Calculated properties

Within rev-vdW-DF2, the band of the rock of CH3 bonded to C (mixed with the N-C stretch of CH2 bonded to C and N; the 2nd highest in wavenumber of 3 such; 3 modes per cell) at the reacting site after the step O-H* + Hf(NEtMe)4 → O-Hf(NEtMe)3* + HNEtMe on Si(100)-(2×1), with one OH and one H on each dimer, and every OH on the same side of the row (1.2 nm² cell) (remark: not checked against measurements; the product may have lower forms) is found to have an infrared band strength per cell for out-of-plane polarisation of 39 km/mol. The band of the antisymmetric C-H stretch of CH3 bonded to N (the 3rd highest in wavenumber of 3 such; 2 modes per cell) at the reacting site after the step O-H* + Mo(NtBu)2(NMe2)2 → O-Mo(NtBu)2(NMe2)* + HNMe2 on α-cristobalite SiO2(101) with 4.9 single silanols per nm² (1.6 nm² cell) was studied in r2SCAN+rVV10 (remark: not checked against measurements; the product may have lower forms), where its infrared band strength per cell for out-of-plane polarisation equals 17 km/mol. Within PBEsol, the band of the bend of OH bonded to Al (5 modes per cell) on (1-102)-oriented α-Al2O3 with a hydroxylated surface (4.1 terminal and 4.1 bridging OH sites/nm²) (1.2 nm² cell) (remark: not checked against measurements) is found to have an infrared band strength per cell for out-of-plane polarisation of 77 km/mol. The band of the rock of SiH3 bonded to N (mixed with the skeletal bend at Si bonded to four N; the higher in wavenumber of 2 such; one mode per cell) at the reacting site after the step N-H* + SiH3(NiPr2) → N-SiH3* + HNiPr2 on (0001) face of beta-Si3N4 carrying 6.0 NH2 sites and 6.0 NH sites per nm² (1.5 nm² cell) was studied in rev-vdW-DF2 (remark: not checked against measurements; the product may have lower forms), where its infrared band strength per cell for out-of-plane polarisation equals 13 km/mol. The band of the Ge-H stretch of GeH bonded to three Ge (3 modes per cell) at the reacting site after the step Ge-H* + Hf(NMe2)4 → Ge-Hf(NMe2)3* + HNMe2 on Ge(100)-(2×1), with one H on each dimer atom (1.3 nm² cell) was studied in PBEsol (remark: not checked against measurements; the product may have lower forms), where its infrared band strength per cell for out-of-plane polarisation equals 57 km/mol. The band of the antisymmetric C-H stretch of CH3 bonded to N (the lower in wavenumber of 2 such; 4 modes per cell) at the reacting site after the step Hf(NMe2)4 → Hf(NMe2)3* + NMe2* on bare Ru(0001) (1.0 nm² cell) was studied in PBEsol (remark: not checked against measurements; the product may have lower forms), where its infrared band strength per cell for out-of-plane polarisation equals 50 km/mol.